ZrGe₄SiN₈ in No. 160, neutral vacant N site (Va(N)) (next to 3 Ge and 1 Si), cell size N_atoms = 28; r2SCAN meta-GGA (remark: doubtful: the moment doesn't fit the electron count, so bands are partly filled on this k-mesh); theoretical width of the largest electronic gap close to EF: 0.671 eV; theoretical HOMO-LUMO energy gap ΔEHL: 0.000 eV
ordered ZrSn₀.₅Si₀.₅Te in No. 115; revM06 (remark: doubtful); theoretical width of the largest electronic gap close to EF: 1.450 eV; theoretical HOMO-LUMO energy gap ΔEHL: 1.450 eV
Nb₂VW(110) surface in No. 225, 9.0 Å slab; DFT (PBEsol); surface energy γ: 2.64 J/m2
TiTa₂NbMo₄(11-20) surface in No. 166, 6.8 Å slab; r2SCAN meta-GGA; work function: 4.69 eV
Re3P4 in P-1, W substituting for Re (11-fold site), 1 in 15; r2SCAN meta-GGA; lattice parameter a: 3.047 Å; b-axis lattice constant: 6.040 Å; c-axis lattice parameter: 6.281 Å; ⟨dNN⟩ (dopant site, 11-fold coordination): 2.679 Å; ΔV/V (per-atom volumes): 0.412 %
ordered Cd₀.₂₅Zn₀.₇₅S₀.₂₅Te₀.₇₅ in No. 6; HSE06 hybrid DFT; theoretical width of the largest electronic gap close to EF: 1.704 eV; theoretical HOMO-LUMO energy gap ΔEHL: 1.704 eV
CuAlGe(110) surface in No. 216, 6.1 Å slab; TM (remark: doubtful: it includes the strain energy of another functional's geometry); surface energy γ: 1.32 J/m2
La₂Y₂PtCu₃ in No. 25; HSE06 hybrid DFT; density of electronic states g(E) within roughly 0.4 eV on either side of the Fermi level: 0.681 states/eV per atom; G_VRH: 19.47 GPa; Young's modulus (Voigt–Reuss–Hill average): 52.94 GPa; ω_max(Γ) of the simulation cell: 151.6 cm-1; Hill-averaged Poisson ratio: 0.359; polycrystalline longitudinal sound velocity: 3.487 km/s
dhcp FeH in P63/mmc, (11-20) surface, 6.5 Å film; HSE06 hybrid DFT; density of electronic states g(E) within roughly 0.2 eV on either side of the Fermi level: 0.162 states/eV per atom; electron spin polarization in an energy window around EF: -34.47 %; largest local magnetic moment (spin contribution): 2.865 Bohr magnetons
ordered In₀.₆Ga₀.₂Al₀.₂Sb(100) surface in No. 44, 6.8 Å slab; HISS; theoretical direct gap Eg,dir: 1.072 eV
Mg₆RhAg in No. 12, In dopant on a Mg site (In(Mg)) (13-fold site), 1/24 substitution; HSE06 hybrid DFT; density of electronic states g(E) within roughly 0.4 eV on either side of the Fermi level: 0.264 states/eV per atom
Ru₃CoAl₄ in No. 123, neutral vacant Ru site (Va(Ru)) (8-fold site), cell size N_atoms = 32; PBEsol+DMFT; largest long-lived d-shell local moment in the paramagnetic state: 0.179 Bohr magnetons; largest instantaneous d-shell magnetic moment: 1.391 Bohr magnetons
TiCl₂ in No. 42, nanosheet, 1-layer; DFT-LDA; theoretical band gap: 0.92 eV
U₃H₂O₁₀ in No. 2, N dopant on an O site (N(O)) (site 5 of 5), 1/20 substitution; HSE06 hybrid DFT; theoretical width of the largest electronic gap close to EF: 2.032 eV; theoretical HOMO-LUMO energy gap ΔEHL: 1.853 eV; total magnetic moment per cell: 1 Bohr magnetons; largest local magnetic moment (spin contribution): 0.484 Bohr magnetons
Au₂Ga₂Sn in No. 194; rev-vdW-DF2; density of electronic states g(E) within roughly 0.2 eV on either side of the Fermi level: 0.361 states/eV per atom
UMn4P2 in P42/mnm, (001) surface, 7.1 Å film; DFT-LDA (remark: doubtful); theoretical band gap: 0.00 eV
Pt2NiAl3 in R3m, neutral Al interstitial, 24-atom cell; r2SCAN meta-GGA; density of electronic states g(E) within roughly 0.4 eV on either side of the Fermi level: 0.390 states/eV per atom
ordered WS₀.₅Te₁.₅ in No. 6; r2SCAN+D3(BJ); lattice parameter a: 6.138 Å; b-axis lattice constant: 3.407 Å; c-axis lattice parameter: 14.21 Å; density: 8.767 g/cm3; average distance from each atom to its closest neighbor: 2.608 Å; lattice angle β of the conventional cell: 94.06 °
La2Y2Zr3O12 in R-3, Lu substituting for La, 1 in 4; HSE06 hybrid DFT; substitution energy: 0.11 eV
SrMgZnSb2O8 in P3; DFT (PBEsol) (remark: doubtful: the cell and its end members may not have kept one structure); energy of mixing ΔE_mix (reference states: SrMg₂Sb₂O₈ and SrZn₂Sb₂O₈, both in space group P-3): 0.479 meV per atom
Y3NiAl3 in P-1; HSE06 hybrid DFT; density of electronic states g(E) within roughly 0.4 eV on either side of the Fermi level: 0.608 states/eV per atom
Ti₂ZnN in No. 194, Mg dopant on a Ti site (Mg(Ti)), 1/16 substitution; r2SCAN meta-GGA; lattice parameter a: 3.006 Å; c-axis lattice parameter: 13.38 Å; ⟨dNN⟩ (dopant site, 3-fold coordination): 2.229 Å; ΔV/V (per-atom volumes): 0.619 %
TlNi3O6 in C2/m; HSE06 hybrid DFT (remark: doubtful: it includes the strain energy of another functional's geometry); formation enthalpy: -0.72 eV atom⁻¹
CsCdAs(100) surface in No. 129, 11.5 Å slab; r2SCAN meta-GGA; E_vac − E_VBM: 2.98 eV
Y₅Pd₄In(101) surface in No. 123, 13.7 Å slab; rev-vdW-DF2 (remark: doubtful: it includes the strain energy of another functional's geometry); surface energy γ: 1.56 J/m2
CaCo4P2 in P42/mnm, Zr substituting for Ca, 1 in 4; PBEsol+DMFT; largest long-lived d-shell local moment in the paramagnetic state: 0.240 Bohr magnetons; largest instantaneous d-shell magnetic moment: 1.422 Bohr magnetons
Li2RuSnO6 in Pnn2, (100) surface, 4.9 Å film; DFT (PBEsol); theoretical direct gap Eg,dir: 0.475 eV
RhPdZnGa in No. 99, neutral Rh on the Ga site (Rh(Ga)), 32-atom cell, chemical potentials of the pure elements; PET-MAD-S 1.6 (machine-learned potential); formation energy E_f: 1.76 eV
SnGe5Se3Te3 in Cm; MACE-MPA-0 (machine-learned potential); formation enthalpy: -0.20 eV atom⁻¹
LuTi₁₅Co₁₆ in No. 225; rVV10; density of electronic states g(E) within roughly 0.4 eV on either side of the Fermi level: 1.052 states/eV per atom; electron spin polarization in an energy window around EF: 21.97 %; largest local magnetic moment (spin contribution): 0.957 Bohr magnetons
ordered In₀.₂₅Al₀.₇₅As in No. 156, neutral vacant Al site (Va(Al)) (site 3 of 3), cell size N_atoms = 32; DFT-LDA (remark: doubtful: the moment doesn't fit the electron count, so bands are partly filled on this k-mesh); total magnetic moment per cell: 0.694 Bohr magnetons; largest local magnetic moment (spin contribution): 0.071 Bohr magnetons
BaMg in No. 123; r2SCAN meta-GGA; volume per atom: 42.0 Å³/atom